First-principles data

Formula; Functional; Remark; Result
melt-quenched amorphous Zr-Hf-Y-O-N (cation ratio Zr:Hf:Y = 45:34:21, N/(N+O) = 0.08); r2SCAN+rVV10; a learned potential made the glass; density 6.84 g/cc
amorphous Zr78B22; DFT (r2SCAN); a learned potential made the glass; "density 6.291 g/cc; mean coordination 11.71; bond length averaged over all bonds 3.002 Å; formation energy relative to the pure elements -0.118 eV/atom"